Simulation summary

DFT (LDA) gives V6AsN2 (space group P312) (keeping the V6PN2 lattice) an average nearest-neighbor distance of 1.990 Å and a mean bond length between the As site and its 6 nearest neighbours of 2.269 Å. DFT-PBE predicts that tin silicide (Sn2Si5) (space group Imma) (keeping the Ge2Si5 lattice) has an average nearest-neighbor distance of 2.343 Å and a mean bond length between the Sn site and its 4 nearest neighbours of 2.646 Å. DFT-PBEsol predicts that InCuGa2O4 (space group P-6m2) (+3.38% shear strain between [0001] and [11-20]) has an average nearest-neighbor distance of 1.971 Å, a d_min(O–first shell) of 1.844 Å and a d_max from O to its first coordination shell of 2.257 Å. DFT-PBEsol predicts that a nanosheet of Hf2Se3S (uniaxial strain of +1.6% parallel to the shortest primitive vector, no Poisson relaxation) has an average nearest-neighbor distance of 2.594 Å, a height difference Δz between the highest and lowest atoms of 3.163 Å, a d_min(Se–first shell) of 2.654 Å and a d_max from Se to its first coordination shell of 2.680 Å. DFT-PBEsol gives MnCoNi2 (space group Pmmm) (-2.4% uniaxial strain along [100], other dimensions held) an average nearest-neighbor distance of 2.402 Å, a d_min(Ni–first shell) of 2.402 Å and a d_max from Ni to its first coordination shell of 2.521 Å. DFT (LDA) predicts that indium gallium phosphide (In2GaP3) (space group Imm2) (+1.5% axial strain along [100] at fixed cross-section) has an average nearest-neighbor distance of 2.413 Å, a d_min(P–first shell) of 2.343 Å and a d_max from P to its first coordination shell of 2.534 Å. DFT-PBEsol predicts that aluminum sulfide (Al2S3) (space group Cc) (keeping the Ga2S3 lattice) has an average nearest-neighbor distance of 2.226 Å and a mean bond length between the Al site and its 4 nearest neighbours of 2.271 Å. DFT-PBEsol predicts that a nanosheet of Sb2Se2Te (biaxially strained in plane by +0.75%) has an average nearest-neighbor distance of 2.899 Å, a height difference Δz between the highest and lowest atoms of 6.875 Å, a d_min(Sb–first shell) of 2.799 Å and a d_max from Sb to its first coordination shell of 2.988 Å. DFT-PBE gives Li3In2 intermetallic (space group P-3m1) (keeping the Au3In2 lattice) an average nearest-neighbor distance of 2.841 Å and an average Li-site bond length (first coordination sphere) of 2.997 Å. DFT-PBE gives CoFe intermetallic (space group P-6m2) (shear strain of +2.25% between the [0001] and [11-20] directions) (remark: not the ground state) an average nearest-neighbor distance of 2.500 Å, a d_min(Fe–first shell) of 2.500 Å and a d_max from Fe to its first coordination shell of 2.567 Å. DFT-r2SCAN predicts that NbMo3C2N2 (space group Pm) (-2.4% biaxial strain in the (010) plane, other dimensions held) has an average nearest-neighbor distance of 2.150 Å, a d_min(Nb–first shell) of 2.168 Å and a d_max from Nb to its first coordination shell of 2.196 Å. DFT-PBE predicts that a nanosheet of BN (biaxially strained in plane by +2%) has an average nearest-neighbor distance of 1.479 Å, a height difference Δz between the highest and lowest atoms of 0.000 Å, a d_min(N–first shell) of 1.479 Å and a d_max from N to its first coordination shell of 1.479 Å.